First-principles data

Q: What does DFT (PBEsol) give for CaCu5-type LaCu₅?
A: The theoretical density is 8.343 g/cc, the mean distance to the closest neighbouring atom is 2.572 angstrom, the lattice parameter along the a axis is 5.101 angstrom, the c-axis lattice parameter is 4.033 angstrom and the La-site bond length averaged over the 18 nearest neighbours is 3.149 angstrom.
As measured, it has a = 5.17, c = 4.12 Å (Zn5Ca type).

Task: estimate the MACE-MPA-0 (machine-learned potential) result for FeNiTe2 (space group P-3m1) (-1.5% biaxial strain in the (10-10) plane).
Answer: E_strained − E_unstrained 3.062 meV atom⁻¹ and average in-plane stress (tensile positive) -1.817 GPa

Task: estimate the r2SCAN+rVV10 result for ordered GaSe₀.₇₅S₀.₂₅ (space group P3m1).
Answer: computed Eg^dir 1.369 eV

Task: estimate the MACE-MPA-0 (machine-learned potential) result for Pb₂TaSnO₆ (space group Fm3̄m) (remark: without LO-TO splitting).
Answer: highest Γ-point phonon frequency 534 cm-1

Q: What does DFT-LDA give for CaCdSi₂O₆ (space group C2/c)?
A: The frequency of the lowest Γ-point optical mode (negative values denote imaginary frequencies) is 74.42 cm-1, the mean electronic dielectric constant ε∞ is 3.290 and the long-wavelength index of refraction (isotropic average) is 1.814.

Q: What does r2SCAN meta-GGA give for Ta3C2Si (space group P63/mmc) (-1.5% biaxial strain in the (0001) plane, other dimensions held)?
A: The mean distance to the closest neighbouring atom is 2.259 angstrom, the shortest bond length from C to its first coordination sphere is 2.179 angstrom and the maximum first-shell bond length around carbon is 2.212 angstrom.

Task: estimate the DFT (PBE) result for Au₄Cd (space group R3̄m).
Answer: E_form -0.03 eV/atom

Task: estimate the SCAN result for KAlZr2O6 (space group P4/mmm) (remark: doubtful).
Answer: hole effective mass mh* harmonically averaged over directions 1.928 mₑ